First-principles data

La2B4O9 [P-1], for T = 600 K by DFT (r2SCAN) → cubic force at classical thermal amplitudes (% of harmonic) 16, four-phonon percentage of the total scattering rate of heat-carrying phonons 8, percent of lattice heat conduction due to interband phonon tunneling 20
V2O3F [Amm2], at 600 K by r2SCAN+U → cubic force at classical thermal amplitudes (% of harmonic) 24, four-phonon percentage of the total scattering rate of heat-carrying phonons 9, percent of lattice heat conduction due to interband phonon tunneling 6
sibirskite (CaBO2(OH)), for T = 300 K by DFT (r2SCAN) → cubic force at classical thermal amplitudes (% of harmonic) 15, four-phonon percentage of the total scattering rate of heat-carrying phonons 19, percent of lattice heat conduction due to interband phonon tunneling 9
ZnInMoO4 [Imma], for T = 600 K by r2SCAN+U → cubic force at classical thermal amplitudes (% of harmonic) 24, four-phonon percentage of the total scattering rate of heat-carrying phonons 9, percent of lattice heat conduction due to interband phonon tunneling 4
CeTeCl [P4/nmm], at 300 K by r2SCAN+rVV10 → cubic force at classical thermal amplitudes (% of harmonic) 16, four-phonon percentage of the total scattering rate of heat-carrying phonons 8, percent of lattice heat conduction due to interband phonon tunneling 3
Li3LaBi2 [P-3m1], at 300 K by DFT (r2SCAN) → cubic force at classical thermal amplitudes (% of harmonic) 20, four-phonon percentage of the total scattering rate of heat-carrying phonons 27, percent of lattice heat conduction due to interband phonon tunneling 2
PdP2O6 [Pmna], for T = 600 K by DFT (r2SCAN) → cubic force at classical thermal amplitudes (% of harmonic) 18, four-phonon percentage of the total scattering rate of heat-carrying phonons 25, percent of lattice heat conduction due to interband phonon tunneling 7
Ni2ZrSnO6 [R3], for T = 300 K by r2SCAN+U → cubic force at classical thermal amplitudes (% of harmonic) 15, four-phonon percentage of the total scattering rate of heat-carrying phonons 3, percent of lattice heat conduction due to interband phonon tunneling 2
CaBe2N2 [I4/mcm], for T = 300 K by DFT (r2SCAN) → cubic force at classical thermal amplitudes (% of harmonic) 14, four-phonon percentage of the total scattering rate of heat-carrying phonons 16, percent of lattice heat conduction due to interband phonon tunneling 3
Cs2Li2SiO4 [P-1], at 300 K by DFT (r2SCAN) → cubic force at classical thermal amplitudes (% of harmonic) 18, four-phonon percentage of the total scattering rate of heat-carrying phonons 10, percent of lattice heat conduction due to interband phonon tunneling 20
LaHfSbO6 [P-31c], for T = 300 K by DFT (r2SCAN) → cubic force at classical thermal amplitudes (% of harmonic) 14, four-phonon percentage of the total scattering rate of heat-carrying phonons 4, percent of lattice heat conduction due to interband phonon tunneling 5
BaGa(BO3)F2 [P63/m], at 600 K by DFT (r2SCAN) → cubic force at classical thermal amplitudes (% of harmonic) 22, four-phonon percentage of the total scattering rate of heat-carrying phonons 18, percent of lattice heat conduction due to interband phonon tunneling 28